Calculated properties

formula & system & method & remark & result \\
\hline
reaction Ru(cod)(CO)3* → Ru(CO)3* + cod* on Ru(0001) precovered with 1.3 cod per nm² & 1.59 nm² cell, cod: 1,5-cyclooctadiene & RPBE//rev-vdW-DF2 & an adsorbed state may be short-lived; only an estimate, as no saddle converged & activation barrier from the adsorbed reactant 2.85 eV \\
SiH2I2* → SiH2I* + I* over Si-terminated tetragonal MoSi2(112) in the presence of 4.0 N(CH3)2 per nm² & supercell area of 1.24 nm² & rev-vdW-DF2 & this method missed its lab check on clean surfaces' barriers; the barrier may be too high, as the path starts above the reactants' lowest state; the surface itself rearranges; the layer rearranges into a higher form than its reference, and a lower one may exist; DFT didn't follow the whole path & activation barrier from the adsorbed reactant 1.42 eV; reverse activation barrier from the separately adsorbed products 2.18 eV; energy of the transition state relative to the gas-phase reactant 1.01 eV; energy of the transition state less that on the clean surface, both relative to the gas 1.47 eV \\
reaction Ni(CH2CHCH2)(Cp)* → Ni(cyclo[CCHCHCHCH])(CH2CHCH2)* + H* on Ni/Si-terminated NiSi(010) (axes b < a < c) & - & r2SCAN+rVV10//rev-vdW-DF2 & the same calculation in rev-vdW-DF2 missed its lab check; the barrier may be far too high, as the path may not begin at the reactant's lowest pose & activation barrier from the adsorbed reactant 1.31 eV; energy of the transition state relative to the gas-phase reactant -1.78 eV \\
dissociation of adsorbed CH3F into adsorbed CH3 and F on the Co/Si-terminated CoSi2(110) surface & - & r2SCAN+rVV10//rev-vdW-DF2 & the same calculation in rev-vdW-DF2 missed its lab check & activation barrier from the adsorbed reactant 0.90 eV; energy of the transition state relative to the gas-phase reactant 0.53 eV \\
dissociation of adsorbed Ru(CH3C(O)CHC(CH2)O) into adsorbed Ru and adsorbed CH3C(O)CHC(CH2)O on Al/Ru-terminated RuAl(110) & - & rev-vdW-DF2 & this method missed its lab check; the saddle has no imaginary mode on a rigid slab & activation barrier from the adsorbed reactant 0.70 eV \\
N2O(ads) → N2(ads) + O(ads) on Mo(110) at a CH2CHCH2 precoverage of 2.7 nm⁻² & supercell area of 1.12 nm² & rev-vdW-DF2 & this method missed its lab check on clean surfaces' barriers; an adsorbed state may be short-lived; it may split as it lands & activation barrier from the adsorbed reactant 0.00 eV \\
the reaction HCHO* → CH2* + O* on Si/Ti-terminated C54-TiSi2(131) (axes a < b < c) & - & RPBE//rev-vdW-DF2 & - & activation barrier from the adsorbed reactant 0.86 eV; energy of the transition state relative to the gas-phase reactant -0.80 eV \\
N(CH3)3* → CH3N(CH2)CH3* + H* on the Al-terminated NiAl(100) surface & - & r2SCAN+rVV10//rev-vdW-DF2 & the same calculation in rev-vdW-DF2 missed its lab check & activation barrier from the adsorbed reactant 1.12 eV; energy of the transition state relative to the gas-phase reactant -0.16 eV \\